Calculated properties

L12 MnNi3 [Pm-3m], uniaxial strain ε = -1% along [110] by DFT-HSE06 (remark: without LO-TO splitting) → highest Γ-point phonon frequency 294 cm⁻¹
BaAuAgGe2 [I-4m2] by PET-OMat-S (machine-learned potential) (remark: without LO-TO splitting) → highest Γ-point phonon frequency 164 cm⁻¹